Computed values

PET-OMAD-S (machine-learned potential) gives Ga2AlAsNP [C2221] a formation energy per atom of -0.46 eV per atom.